* GeSi2N4 in P-3m1: r2SCAN mass per unit volume 4.30 g/cm³, cohesive energy (E_coh) 5.41 eV/atom
* Rh2FeAl in I4/mmm: r2SCAN mass per unit volume 8.99 g/cm³, formation energy with respect to competing phases -11 meV/atom, cohesive energy (E_coh) 5.51 eV/atom, N(EF) 0.58 per eV per atom